Calculated properties

Q: What does r²SCAN+rVV10 give for NaPb2SbTe4 [Cm]?
A: The εs is 155.0.

Q: What does DFT-r2SCAN give for YCo3B2 [P6/mmm]?
A: The width of the hyperbolic energy window is 0.00 eV, the chroma √(a*² + b*²) is 5, the L* is 77, the CIELAB a* is 0.00, the b* (yellowness/blueness) is 5 and the plasma energy (minimum over polarisation directions) is 1.91 eV.

Q: What does PET-MAD, anharmonic (SCPH), static frequency at 300 K, on a structure that the potential relaxed and DFT didn't give for Cs2GeF6 [Fm-3m] (temperature: 300)?
A: The static frequency of the lowest Γ-point optical phonon at 300 K from SCPH with a machine-learned potential is 67 cm^-1.

Task: estimate the DFT-PBEsol result for LaPdSi [P213].
Answer: formation energy -0.92 eV/atom

Q: What does r²SCAN+rVV10 give for LaPS [P21/m]?
A: The magnetic moment per atom is 0.00 μB per atom.

Task: estimate the Boltzmann equation in PET-MAD, on a structure that the potential relaxed and DFT didn't result for Na2ZnNi2O6 [C2/m] (temperature: 300).
Answer: direction-averaged lattice thermal conductivity at 300 K from the phonon BTE with a machine-learning interatomic potential 8.23 W/m-K, lattice thermal conductivity along the most conductive direction at 300 K from the Boltzmann transport equation with a machine-learned potential 10.75 W/m-K, lowest directional lattice thermal conductivity at 300 K from the Boltzmann transport equation with a machine-learning interatomic potential 3.76 W/m-K, max-to-min anisotropy ratio of the phonon thermal conductivity at 300 K from BTE calculations with a machine-learned force field 2.86, isotopically pure mean κL at 300 K (MLIP, BTE) 8.36 W/m-K and mean relative phonon linewidth at 300 K (BTE, machine-learning potential) 1.5 %

Q: What does DFT-PBE give for LuY2C6 [I4/mmm] (wavelength: 633, thickness: 10)?
A: The plasma energy (minimum over polarisation directions) is 6.39 eV, the energy width ΔE of the transparent range above the lowest plasmon resonance is 0.43 eV, the reflectance at 633 nm is 94 %, the plasmonic figure of merit −ε′/ε″ at 633 nm is 10.56, the L* is 96 and the CIELAB a* is -11.

Q: What does DFT-r2SCAN give for CrPSe3 [C2/m]?
A: The magnetic moment per atom is 0.00 μB per atom.

Task: estimate the r²SCAN+rVV10 result for ZnPO3I [P21].
Answer: formation energy -1.81 eV/atom

Q: What does r²SCAN+rVV10 give for K2AgPBr6 [R-3]?
A: The m*_DOS,e is 0.81 m₀, the electron effective mass in the lightest direction is 0.34 m₀, the effective electron mass mn* in the direction of largest mass is 0.40 m₀, the splitting between the lowest and next conduction bands at the conduction band minimum is 2.01 eV, the hole density-of-states effective mass is 1.10 m₀ and the smallest principal effective mass of holes is 0.40 m₀.

Task: estimate the G0W0@r²SCAN result for K2Si2O5 [P63] (gap: G0W0).
Answer: theoretical G0W0 direct quasiparticle gap 7.79 eV

Q: What does DFT-r2SCAN give for CuZn4PS3 [P3m1]?
A: The volume is 18.6 Å³/atom.